Simulation summary

compound  case  theory  remark  net spin magnetization summed over all Al sites [electrons]  net spin magnetization summed over all F sites [electrons]  net spin magnetization summed over all O sites [electrons]
sapphire (aluminum(III) oxide)  F on the O site (FO), charge 0, spin 1/2, about C2 symmetry  HSE06  this charge is never the stable one  0.50  0.17  0.34